Crystal & Case & Functional & Remark & Result \\
\hline
β-Si3N4(0001) surface with 6.0 F and 6.0 NH per nm² & Hf atom (bonded to 4 O, and to F of the surface) of intact adsorbed Hf(OMe)4, adsorbed at a surface density of 0.67 × 10¹⁴ per cm² & r2SCAN ΔSCF on r2SCAN+rVV10 geometries & its lab check passed, but had no case like this; its calibration, in a metal, may not carry over; at best metastable, as a reacted form is lower; less sure for a transition metal in a compound & Hf 4f7/2 core-level binding energy (CLBE, from the surface's pre-adsorption vacuum level, aligned to one measured peak) 21.39 eV \\
hydroxylated monoclinic HfO2(-111), with 2.3 terminal OH, 2.3 bridging OH and 2.3 H2O per nm² & surface Hf atom (bonded to 6 O, and to O of the adsorbate; 1.9 Å below the adsorbate-free surface's top heavy atom) beside intact adsorbed RuO4, coverage 0.76 per nm² & HSE06 ΔSCF on r2SCAN+rVV10 geometries & its lab check passed, but had no case like this; its calibration, in a metal, may not carry over; a bond of the surface opens; less sure for a transition metal in a compound & Hf 4f7/2 core-level binding energy (CLBE, from the surface's pre-adsorption vacuum level, aligned to one measured peak) 20.96 eV \\
adsorbate-free Pd (111) facet & Hf atom (bonded to 4 Cl, and to 3 Pd of the surface) of intact adsorbed HfCl4, adsorbed at a surface density of 0.95 × 10¹⁴ per cm² & PBEsol ΔSCF on r2SCAN+rVV10 geometries & its lab check passed, but had no case like this; its calibration, in a metal, may not carry over; less sure for a transition metal in a compound & Hf 4f7/2 core-level binding energy relative to E_F (calibrated against one experimental peak) 15.47 eV \\
AlN(0001) with H2O adsorbed on a quarter of the first-layer Al atoms and OH on all the others & Hf atom (bonded to 4 N, and to O of the surface) of intact adsorbed Hf(NMe2)4, adsorbed at a surface density of 1.00 × 10¹⁴ per cm² & PBEsol ΔSCF on r2SCAN+rVV10 geometries & its lab check passed, but had no case like this; the slab has an unscreened polarization field; the surface is metastable, as it has a lower form; the slab's own field lowers the top's lines by roughly 0.55 eV against the substrate's; its calibration, in a metal, may not carry over; at best metastable, as a reacted form is lower; less sure for a transition metal in a compound & Hf 4f7/2 core-level binding energy (CLBE, from the surface's pre-adsorption vacuum level, aligned to one measured peak) 19.95 eV \\
bare InAs(110) surface & Hf atom (in Cl3Hf; bonded to 3 Cl, and to As of the surface) of the adsorbed product of the step HfCl4 → HfCl3* + Cl*, adsorbed at a surface density of 0.64 × 10¹⁴ per cm² & PBEsol ΔSCF on r2SCAN+rVV10 geometries & its lab check passed, but had no case like this; its calibration, in a metal, may not carry over; the product may have lower forms; less sure, as electrons probably drifted into a level that the hole pulls down; less sure for a transition metal in a compound & Hf 4f7/2 core-level binding energy (CLBE, from the surface's pre-adsorption vacuum level, aligned to one measured peak) 21.48 eV \\
(101) surface of α-cristobalite SiO2 with a single-silanol density of 4.9 nm⁻² & Hf atom (in a molecule with no bond to the surface; bonded to 2 Cl and 10 C) of intact adsorbed HfCp2Cl2, adsorbed at a surface density of 0.61 × 10¹⁴ per cm² & PBEsol ΔSCF on r2SCAN+rVV10 geometries & its lab check passed, but had no case like this; its calibration, in a metal, may not carry over; less sure for a transition metal in a compound & Hf 4f7/2 core-level binding energy (CLBE, from the surface's pre-adsorption vacuum level, aligned to one measured peak) 22.00 eV \\
bare GaAs(110) surface & Hf atom (bonded to 4 N, and to As of the surface) of intact adsorbed Hf(NMe2)4, adsorbed at a surface density of 0.74 × 10¹⁴ per cm² & PBEsol ΔSCF on r2SCAN+rVV10 geometries & its lab check passed, but had no case like this; its calibration, in a metal, may not carry over; less sure for a transition metal in a compound & Hf 4f7/2 core-level binding energy (CLBE, from the surface's pre-adsorption vacuum level, aligned to one measured peak) 20.59 eV \\
TiN(111), with a full layer of NH in the places of the next N & Hf atom (bonded to 4 O, and to 3 N of the surface) of intact adsorbed Hf(OMe)4, coverage 1.08 per nm² & r2SCAN ΔSCF on r2SCAN+rVV10 geometries & its lab check passed, but had no case like this; an idealized termination; its calibration, in a metal, may not carry over; less sure for a transition metal in a compound & Hf 4f7/2 core-level binding energy relative to E_F (calibrated against one experimental peak) 15.94 eV \\
adsorbate-free Ta (110) facet & Hf atom (bonded to 3 N, H and C, and to Ta of the surface) of intact adsorbed HfCp(NMe2)3, adsorbed at a surface density of 0.81 × 10¹⁴ per cm² & PBEsol ΔSCF on r2SCAN+rVV10 geometries & its lab check passed, but had no case like this; partly dissociated, with a bond stretched by over 18%; its calibration, in a metal, may not carry over; less sure for a transition metal in a compound & Hf 4f7/2 core-level binding energy relative to E_F (calibrated against one experimental peak) 15.00 eV \\
C-type (bixbyite) In2O3(111) without adsorbates & Hf atom (bonded to 3 N and 5 C, and to O of the surface) of intact adsorbed HfCp(NMe2)3, adsorbed at a surface density of 0.56 × 10¹⁴ per cm² & HSE06 ΔSCF on r2SCAN+rVV10 geometries & its lab check passed, but had no case like this; its calibration, in a metal, may not carry over; at best metastable, as a reacted form is lower; less sure for a transition metal in a compound & Hf 4f7/2 core-level binding energy (CLBE, from the surface's pre-adsorption vacuum level, aligned to one measured peak) 21.50 eV \\